DFT results

crystal  case  functional  remark  work of cleavage in Mo, interfacial layer retained at the interface [J m-2]
coincidence interface of Mo(110) with β-Si3N4(0001)  15:2 coincidence cell, rotation angle 19.5°, Si3N4 strained by 3.6% and 1.5%  RPBE  not checked against measurements; an idealized interface; the partner is strained, as a thick film wouldn't be; a lower structure may exist  5.11
the coincidence interface of Mo(110) with Si-terminated 3C-SiC(111)  matched at 6:5 surface cells, rotated by 19.5°, SiC strained by 2.3% and 0.2%  r2SCAN  not checked against measurements; an idealized interface; its electronic or magnetic state is unsure  5.89
the coincidence interface of Mo(001) with TiN(001)  matched at 8:9 surface cells, rotated by 45°, TiN strained by -0.7% and -0.7%  PBEsol  not checked against measurements; an idealized interface; a lower structure may exist  5.16
coincidence interface of Mo(110) with Ru(0001)  domain matching at 15:16 surface unit cells, 24.7° twist, Ru carrying strains of 3% and 0.9%  r2SCAN  not checked against measurements; an idealized interface  5.99